compound  symmetry  theory  switching barrier upper bound [meV/atom]  polar well depth upper bound [meV/atom]  ideal switching field upper bound [MV/cm]  non-polar reference's energy above the crystal [meV/atom]
SnGeO4  I41md  r²SCAN  288  103  109  103